Calculated properties

HSE06 ΔSCF on r2SCAN+rVV10 geometries predicts that a surface Al atom (bonded to 4 O, and to F of the adsorbate; 1.5 Å below the adsorbate-free surface's top heavy atom) beside reacted SF4 (split into F2OS (with O from the slab, with no bond to the surface), HF (with H from the slab, with no bond to the surface) and F (on Al)) on a-Al2O3 with OH coverage of 7.2 nm⁻² (coverage 0.90 × 10¹⁴ cm⁻²) (remark: its lab check passed, but had no case like this; one small patch, and a learned potential made the glass; the surface is metastable, as it has a lower form; other products may be lower) has a XPS chemical shift of Al 2p3/2 from the substrate component of 0.67 eV.

r2SCAN ΔSCF on r2SCAN+rVV10 geometries gives a surface Al atom (bonded to 6 Ru and 3 Al, and to Co of the adsorbate; level with the adsorbate-free surface's top heavy atom) beside intact adsorbed CoCp(CO)2 on bare RuAl(110) (coverage 1.00 per nm²) (remark: its lab check passed, but had no case like this) a XPS chemical shift of Al 2p3/2 from the substrate component of 0.18 eV, an initial-state part of BE(Al 2p3/2) − BE(substrate Al 2p3/2) of 0.32 eV and a final-state term of ΔEB(Al 2p3/2) relative to the substrate peak of -0.14 eV.

PBEsol ΔSCF on r2SCAN+rVV10 geometries gives an Al atom (in C2H5Al; bonded to C, and to 3 N of the surface) of the adsorbed product of the step N-H* + N-AlEt2* → (N)2AlEt* + C2H6 (earlier: AlEt3 monomer binds at N-H and loses Et as C2H6) on AlN(10-10) with one NH2 on each surface Al atom and one H on each surface N atom (coverage 1.08 × 10¹⁴ cm⁻²) (remark: not checked against measurements; the product may have lower forms) an Al 2p3/2 core-level shift relative to Al bonded to 3 C in gas-phase AlEt3 of -1.59 eV.